Calculated properties

r2SCAN+rVV10 predicts that a bilayer of WSiGeN4 (N-Si-N-W-N-Ge-N from the bottom) on MoSi2N4 in AbBcBbA AbBcBbA stacking (stacking listed bottom to top, anions in uppercase, layers strained to a common in-plane lattice constant) (remark: not checked against measurements) has an energy difference from the AbBcBbA BcCaCcB stacking of 67.08 meV per unit cell, a van der Waals gap (distance between facing atomic planes) of 3.499 angstrom and an out-of-plane potential difference (top minus bottom, in vacuum) of -556.2 mV.